Computed values

Ca2Bi in I4/mmm, (100) surface, 12.1 Å film | PW91 (remark: doubtful: it includes the strain energy of another functional's geometry) | surface energy γ: 0.60 J/m²
(10$\bar{1}$0)-oriented trigonal MoN$_{2}$Ti surface in #164, 4.9 Å film | GGA-PBEsol | surface energy γ: 2.13 J/m²